Calculated properties

InGa2PAs2 (Cm); DFT-r2SCAN (remark: without LO-TO splitting); top zone-centre optical mode 352 cm^-1
cubic CoPtGe (F$\bar{4}$3m); DFT (LDA); lowest q = 0 optical phonon frequency ν$_{opt}$ (minus sign if imaginary) 200.3 cm^-1